1. tin sesquiselenide (R-3m), sheet, N = 2 layers: PBEsol+D3(BJ) cleaving energy 0.7 J/m²
2. BiSb$_{5}$Se$_{6}$Te$_{3}$ (Cm), sheet, 1-layer: rVV10 cleaving energy 0.4 J/m²
3. Mo$_{2}$STe$_{3}$ (Pmn2$_{1}$), sheet, 1-layer: r2SCAN+rVV10 cleaving energy 0.4 J/m²
4. VTeI (P2$_{1}$/m), sheet, N = 2 layers: HSE06+D3 cleaving energy 0.2 J/m²
5. AsP (R-3m), sheet, N = 3 layers: rVV10 cleaving energy 0.5 J/m²
6. Ge$_{4}$SSe$_{3}$ (P2$_{1}$/m), sheet, N = 3 layers: rVV10 cleaving energy 0.5 J/m²
7. PdNb$_{2}$S$_{4}$Se$_{2}$ (C2/m), sheet, 1-layer: r2SCAN+D3(BJ) cleaving energy 0.4 J/m²
8. manganese(II) fluorosulfate (P-3), sheet, N = 3 layers: MACE-MPA-0+D3(BJ) (machine-learned potential) cleaving energy 0.2 J/m²
9. RhSbSe4 (C2/m), sheet, 4 layers: HSE06+D3 cleaving energy 0.3 J/m²
10. Zr$_{3}$TaTe$_{8}$ (R-3m), sheet, N = 2 layers: rVV10 cleaving energy 0.4 J/m²
11. KOsOCl$_{4}$ (C2/m), sheet, 1-layer: rVV10 cleaving energy 0.3 J/m²
12. WMoS4 (Cmm2), sheet, 3 layers: rVV10 cleaving energy 0.5 J/m²
13. Sn$_{4}$PtS$_{10}$ (C2/m), sheet, 1-layer: r2SCAN+D3(BJ) cleaving energy 0.3 J/m²
14. VSn$_{2}$Se$_{6}$ (P-31m), sheet, 1-layer: r2SCAN+D3(BJ) cleaving energy 0.3 J/m²
15. VPdTe$_{4}$ (Cm), sheet, N = 2 layers: r2SCAN+D3(BJ) cleaving energy 0.5 J/m²
16. ZnPS$_{3}$ (R-3), sheet, N = 4 layers: HSE06+D3 cleaving energy 0.2 J/m²
17. ZrPtSSe$_{3}$ (Pm), sheet, 1-layer: r2SCAN+D3(BJ) cleaving energy 0.4 J/m²
18. AsP$_{5}$ (Cm), sheet, 1-layer: HSE06+D3 cleaving energy 0.3 J/m²
19. HfSeTe (C2/m), sheet, N = 3 layers: r2SCAN+D3(BJ) cleaving energy 0.4 J/m²
20. Ag$_{2}$HfCl$_{6}$ (P-31m), sheet, N = 3 layers: rVV10 cleaving energy 0.2 J/m²
21. Y$_{2}$CBr$_{2}$ (R-3m), sheet, 1-layer: r2SCAN+D3(BJ)-ATM cleaving energy 0.2 J/m²
22. AuTlBr$_{4}$ (C2/m), sheet, 1-layer: rVV10 cleaving energy 0.3 J/m²
23. Nb$_{2}$CSTe (P3m1), sheet, 1-layer: SevenNet-l3i5+D3(BJ) (machine-learned potential) cleaving energy 0.7 J/m²
24. Mo4ReS9Te (Cm), 2D slab, number of layers: 2: rVV10 cleaving energy 0.5 J/m²